Within HSE06, LaPtNiSn [No. 160] is found to have a theoretical VBM–CBM gap of 0.00 eV.

carbon dioxide [No. 33] was studied in PBEsol, where its ΔH_f equals -1.02 eV atom⁻¹.